Calculated properties

GaAlNAs in P3m1 by PBE → volume 17 Å3/atom